First-principles data

Calculations on Cu2CoFe3(PO4)6 (No. 1) with r²SCAN+U yield a μ_0M_s of 0.19 T and a spin polarisation P(E_F) of 85 %. With r²SCAN+rVV10, we obtain for KSr2AcSe4 (P2/m) an E above hull of 38 meV atom⁻¹, a cohesive energy of the solid of 4.64 eV atom⁻¹, a ρ of 4.97 g/cm^3 and an E_form (SOC) of -2.202 eV atom⁻¹.